DFT results

When CrPSe3S (#12) is calculated with r2SCAN+rVV10 shifted to the HSE06 gap, the computed energy difference ΔE (absorption onset minus band gap) is 0.52 eV, the E_onset (direct absorption, α = 10/μm) is 2.37 eV, the direct absorption coefficient at 589 nm is 4.5 per μm and the ideal solar cell efficiency η (thickness L = 0.5 μm, direct absorption) is 20.6 %.